First-principles data

## Sn4PdNiRu2Ta4 [I-4]
PBEsol results
electron band mass: 0.63 mₑ

## sulvanite VCu3S4
optB88-vdW results
electron band mass: 1.74 mₑ

## C8H2F4S4 [C2/m], P = 4.5 GPa
rVV10 results
electron band mass: 1.75 mₑ

## WGaLaO6 [P312]
GAM results
electron band mass: 0.96 mₑ

## BaAl2ZrO6 [R32], at 6 GPa
PBEsol results
electron band mass: 1.52 mₑ

## AlGaS2Se [Cmc21], -0.8% biaxial strain in the (010) plane
HSE06+D3 results
remark: doubtful
electron band mass: 0.50 mₑ

## Al2Ga3P4Sb [Imm2], biaxial ε∥ = +1.5%, (001) plane
PBEsol results
electron band mass: 0.18 mₑ

## ZnCd2MgTe4 [R3m], -2.25% equibiaxial strain in (0001), other strain components zero
PBEsol results
electron band mass: 0.10 mₑ

## N2O [Pnma], [001]–[100] shear strain: +1.12%
LDA results
remark: doubtful
electron band mass: 1.95 mₑ

## RbN3 [R-3m]
LDA results
electron band mass: 0.91 mₑ

## Zn6HgSe7 [R3m]
r²SCAN results
electron band mass: 0.10 mₑ

## C16H22Br6F2N2Sn [P-1]
LDA results
electron band mass: 2.31 mₑ

## PbCs2F6 [Fm-3m], at the lattice parameters of Cs2SnF6
HSE06 results
electron band mass: 1.03 mₑ

## ZnCd6Te7 [R3m]
PBEsol results
electron band mass: 0.06 mₑ

## BiInNa2Br6 [R3]
LDA results
electron band mass: 1.07 mₑ

## C31H19N3 [Cc]
HSE06+D3(BJ) results
electron band mass: 5.58 mₑ

## CaSiH6 [R-3]
PBEsol results
electron band mass: 0.39 mₑ

## Ga2TeSe [P3m1]
r²SCAN+rVV10 results
electron band mass: 0.13 mₑ

## AlFeNaH6 [P312], biaxial ε∥ = -0.75%, (0001) plane
GLLB-SC results
electron band mass: 1.16 mₑ

## PtCs2F6 [Fm-3m]
r²SCAN results
electron band mass: 2.63 mₑ

## SnCl3Br [Pmn21], at 1 GPa
PBEsol+D3(BJ) results
electron band mass: 0.71 mₑ

## SnWO4 [Pnna], [010]–[001] shear strain: +1.2%
PBEsol results
electron band mass: 1.65 mₑ

## C7H10NO5P [P-1]
rVV10 results
electron band mass: 3.39 mₑ

## Ga2In4Se5S [P3m1], P = 8 GPa
LDA results
electron band mass: 0.09 mₑ

## RbAlP [C2/m], -1.6% uniaxial strain along [010]
PBEsol results
electron band mass: 0.43 mₑ

## CrBiI6 [C2]
LDA results
electron band mass: 1.36 mₑ

## C3H5ClN2O [P2_1/c]
LDA results
electron band mass: 2.49 mₑ

## Cd2AgCu3Si2Se4Te4 [C2]
r²SCAN results
electron band mass: 0.10 mₑ

## NaTaF6 [R-3m]
PBEsol results
remark: doubtful
electron band mass: 1.71 mₑ

## Pt2SnO6 [C2/m], [001]–[010] shear strain: +1.5%
r²SCAN+D3(BJ) results
remark: doubtful
electron band mass: 0.97 mₑ

## LaPS [Pnma], uniaxial strain ∥ [100]: +3%, transverse dimensions constant
PBEsol results
remark: doubtful: the gap is so narrow that the bands may be inverted
electron band mass: 0.33 mₑ

## C5FeO5 [C2/c], P = 1 GPa
LAK results
electron band mass: 3.31 mₑ